Formula	Space group	Method	Formation enthalpy [eV/atom]
Ga5Sn	Immm	r2SCAN	0.1
DyTa7O19	P-6c2	r2SCAN	-3.2
tetragonal Ga₃Zn₄AgBa₂	P4̄m2, tetragonal	r2SCAN	-0.3
hexagonal Ni₂ZrAs	P6₃/mmc, hexagonal	r2SCAN	-0.7
orthorhombic AlMnBa₂Te₅	Cmc2₁, orthorhombic	r2SCAN+rVV10	-1.2
rhombohedral Co₂BiCsCl₈	R3̄, rhombohedral	r2SCAN+U+rVV10	-1.3
triclinic MnInB₂O₆	P1̄, triclinic	r2SCAN+U	-2.4
orthorhombic PaCoNaO₄	Imma, orthorhombic	r2SCAN+U	-2.7